Within ωB97M-V/SMD//B3LYP-D4, the first transition state in the aqueous cleavage of the Ga-As bond of Ga(OH)2(H2O)-AsH2 (a cluster model of GaAs) by HF (2 further explicit waters, etchant at 1 mol/L, a path on which the metal first binds the new group; at this point: Ga-F forms, Ga-O breaks and 2 H transfers) is found to have a Wiberg index of the scissile Ga–As bond to the leaving group of 0.96, an IAO charge on the central Ga atom of 1.04 e, an IAO atomic charge on the departing As atom of -0.12 e and a Ga-F Wiberg bond order (forming bond) of 0.20.